- Pd8Sc2Te (space group P4/mmm, #123), neutral palladium-on-scandium antisite, 33-atom cell, from the pure elements: hybrid DFT (HSE06) (remark: doubtful: it includes the strain energy of another functional's geometry) defect formation energy 4.02 eV
- K3TiTa2O9 (space group P-3m1), neutral Ti-on-K antisite (site 1 of 2), 30-atom cell: DFT-PBEsol electronic DOS in a window of about ±0.4 eV centered on the Fermi energy 0.235 states/eV per atom
- AlAuS2 (space group P2/c, #13), (110) face, 15.7 Å film: optPBE-vdW calculated E_g^dir 1.259 eV
- CaGe2O5 (space group P-1), B substituting for Ge (site 1 of 3), 1 in 8: DFT (r2SCAN) (remark: doubtful: the result may have an error that comes from the set-up or the analysis) ⟨d⟩ from the doped site to its 6 NNs 1.957 angstrom